Q: What does AM05 give for CFe8N (Fm-3m, No. 225) (remark: doubtful: it includes the strain energy of another functional's geometry)?
A: The energy of mixing from Fe4N and Fe4C in the Pm-3m structure is 15.33 meV/atom.